Computed values

Ge2SSe2Te [P3m1], keeping the Pt2SSe2Te lattice
functional: r2SCAN+rVV10
lowest q = 0 optical phonon frequency ν_opt (minus sign if imaginary): 41.43 1/cm

AuBiS2 [R-3m], +1.5% biaxial strain in the (0001) plane
functional: DFT-PBEsol
lowest q = 0 optical phonon frequency ν_opt (minus sign if imaginary): 42.46 1/cm
direction-averaged optical dielectric constant: 9.822
zero-frequency electronic refractive index (directional average): 3.134

In3AlPAs3 [R3m], +3% uniaxial strain along [1-100]
functional: DFT (r2SCAN)
lowest q = 0 optical phonon frequency ν_opt (minus sign if imaginary): 38.33 1/cm

SrRuZnH6 [R3m], keeping the SrRuCdH6 lattice
functional: PET-OMat-S+D3(BJ) (machine-learned potential)
lowest q = 0 optical phonon frequency ν_opt (minus sign if imaginary): 61.08 1/cm

AlRhH6 [R-3m]
functional: DFT-PBEsol
lowest q = 0 optical phonon frequency ν_opt (minus sign if imaginary): -1058 1/cm

CaMgSe2 [R3m]
functional: DFT-PBEsol
lowest q = 0 optical phonon frequency ν_opt (minus sign if imaginary): 103.4 1/cm
direction-averaged optical dielectric constant: 6.338
zero-frequency electronic refractive index (directional average): 2.518
signed birefringence (nε − nω): 0.098

Ba3CoO6 [C2/m]
functional: DFT (r2SCAN)
lowest q = 0 optical phonon frequency ν_opt (minus sign if imaginary): 81.01 1/cm

TiAgSn [P63/mmc]
functional: DFT-PBEsol
lowest q = 0 optical phonon frequency ν_opt (minus sign if imaginary): 33.89 1/cm
300 K lattice-scattering resistivity in the basal plane: 132.7 uOhm cm
phonon resistivity ρph parallel to c at T = 300 K: 34.32 uOhm cm
electron-phonon coupling constant λ: 0.336
electron MFP at 300 K: 4.014 nm

AlVO4 (aluminum vanadate) [Cmcm], keeping the ScVO4 lattice
functional: DFT (r2SCAN)
lowest q = 0 optical phonon frequency ν_opt (minus sign if imaginary): -174.4 1/cm
direction-averaged optical dielectric constant: 3.681
zero-frequency electronic refractive index (directional average): 1.919

Ca2ScAg3 [P4/mmm]
functional: PET-OMat-S (machine-learned potential)
lowest q = 0 optical phonon frequency ν_opt (minus sign if imaginary): 53.37 1/cm

Mo3TiC4 [Cmmm]
functional: MACE-MPA-0 (machine-learned potential)
lowest q = 0 optical phonon frequency ν_opt (minus sign if imaginary): -103.9 1/cm

Zr2Ge [I4/mcm]
functional: HISS
lowest q = 0 optical phonon frequency ν_opt (minus sign if imaginary): 129.9 1/cm

Ba2MgTe2F2 [P-4m2]
functional: PBE0
lowest q = 0 optical phonon frequency ν_opt (minus sign if imaginary): 60.69 1/cm

NbNi2Si2 [I4/mmm]
functional: vdW-DF2
lowest q = 0 optical phonon frequency ν_opt (minus sign if imaginary): 126.2 1/cm

Ni3Co [Pm-3m], keeping the Ni3Sn lattice
functional: PET-OMat-S (machine-learned potential)
lowest q = 0 optical phonon frequency ν_opt (minus sign if imaginary): 128.3 1/cm

BeNbOsGa [F-43m]
functional: DFT (r2SCAN)
lowest q = 0 optical phonon frequency ν_opt (minus sign if imaginary): 166.0 1/cm

NbMo2 [Cmcm], at 4 GPa
functional: hybrid DFT (HSE06)
lowest q = 0 optical phonon frequency ν_opt (minus sign if imaginary): 146.4 1/cm

VMnAl2 [F-43m], -1% uniaxial strain parallel to [110]
functional: DFT (r2SCAN)
lowest q = 0 optical phonon frequency ν_opt (minus sign if imaginary): 212.4 1/cm

Rb2Na2SeTe [P4mm]
functional: PET-MAD-S 1.6 (machine-learned potential)
lowest q = 0 optical phonon frequency ν_opt (minus sign if imaginary): 55.57 1/cm

Na2Ga2O2SSe [Pm], biaxial ε∥ = +2%, (001) plane
functional: DFT-PBEsol
lowest q = 0 optical phonon frequency ν_opt (minus sign if imaginary): 71.80 1/cm
direction-averaged optical dielectric constant: 4.084
zero-frequency electronic refractive index (directional average): 2.021

Cd3SnSe4 [I-42m], keeping the Cd3ZnSe4 lattice
functional: DFT (r2SCAN)
lowest q = 0 optical phonon frequency ν_opt (minus sign if imaginary): -48.19 1/cm

AgAlSe2 (silver aluminum selenide) [P3m1], +0.5% uniaxial strain parallel to [1-100]
functional: DFT (r2SCAN)
lowest q = 0 optical phonon frequency ν_opt (minus sign if imaginary): 40.63 1/cm

ilmenite-type magnesium titanate, -3% uniaxial strain parallel to [0001]
functional: DFT-PBEsol
lowest q = 0 optical phonon frequency ν_opt (minus sign if imaginary): 232.1 1/cm
lattice thermal conductivity (κxx + κyy + κzz)/3 at 300 K: 13.04 W m⁻¹ K⁻¹
κL perpendicular to c at 300 K: 13.49 W m⁻¹ K⁻¹
phonon thermal conductivity along the c-axis at 300 K: 12.16 W m⁻¹ K⁻¹
average κL at 300 K (isotopically pure): 13.18 W m⁻¹ K⁻¹
lab value: unstrained MgTiO3 (R-3): thermal conductivity 6.7 W/(m K) (ceramic, 298 K, 1.7% porosity)

Ca2MgN2 [C2/m], under biaxial strain of +1% in the (001) plane, other dimensions fixed
functional: MACE-MPA-0 (machine-learned potential)
lowest q = 0 optical phonon frequency ν_opt (minus sign if imaginary): 138.8 1/cm

AgGa2PTe2 [I-4m2]
functional: DFT (r2SCAN)
lowest q = 0 optical phonon frequency ν_opt (minus sign if imaginary): 29.15 1/cm

Y2SnMoO8 [I-4]
functional: DFT-PBEsol
lowest q = 0 optical phonon frequency ν_opt (minus sign if imaginary): 107.9 1/cm
direction-averaged optical dielectric constant: 4.902
zero-frequency electronic refractive index (directional average): 2.214
signed birefringence (nε − nω): -0.057

In3Ga2P4Sb [R3m], under biaxial strain of +1.6% in the (0001) plane, other dimensions fixed
functional: DFT (r2SCAN)
lowest q = 0 optical phonon frequency ν_opt (minus sign if imaginary): 31.89 1/cm

CdAs2 [I4122], -4.5% biaxial strain in the (110) plane
functional: DFT (r2SCAN)
lowest q = 0 optical phonon frequency ν_opt (minus sign if imaginary): 46.26 1/cm

NaHSe [P21/m]
functional: DFT-PBEsol
lowest q = 0 optical phonon frequency ν_opt (minus sign if imaginary): 45.29 1/cm
direction-averaged optical dielectric constant: 4.096
zero-frequency electronic refractive index (directional average): 2.024

Ga3B2P3Sb2 [R3m], biaxial ε∥ = +0.5%, (0001) plane
functional: PET-OMAD-S (machine-learned potential)
lowest q = 0 optical phonon frequency ν_opt (minus sign if imaginary): 35.43 1/cm

RbKO [P42/mmc]
functional: DFT (r2SCAN)
lowest q = 0 optical phonon frequency ν_opt (minus sign if imaginary): 48.75 1/cm

V2MoCr [Fm-3m]
functional: DFT (LDA)
lowest q = 0 optical phonon frequency ν_opt (minus sign if imaginary): 250.8 1/cm